| Formula | Space group | measured | Functional | Theoretical band gap [eV] |
|---|---|---|---|---|
| Ga2BiLaO6 | Cmc21 | - | HSE06 | 4.67 |
| TaSrBaRb3O6 | C2 | - | r²SCAN | 3.51 |
| molybdenum iron boride | P4/mbm | - | LDA | 0.00 |
| Eu2Te4O11 | C2/c | - | HSE06 | 2.60 |
| CuYBaSe3 | Pnma | - | DD-r2SCANH with spin-orbit coupling | 1.90 |
| PdCu2Sn2 | I4/mmm | - | r2SCAN+rVV10 | 0.00 |
| florenskyite (FeTiP) | - | - | r²SCAN | 0.00 |
| wurtzite silicon carbide | - | band gap = 3.2 eV (2H) | HSE06 | 3.17 |
| lithium ditellurite | Pbcn | - | HSE06 | 4.37 |
| CaSb2Te4 | R-3m | - | HSE06 | 0.87 |
| Bi3SbS6 | P21/m | - | G0W0 with spin-orbit coupling | 1.16 |
| Tl3SbS3 | R3m | band gap = 1.48 eV (direct) | r2SCAN+rVV10 | 1.59 |
| Rh5Si4 | P21/m | - | r²SCAN | 0.00 |
| BaSiS3 | Pnma | - | HSE06 | 3.29 |
| Mg6B14O30S | R3 | - | HSE06 | 6.43 |
| MgBeSe2 | Pna21 | - | r²SCAN | 3.83 |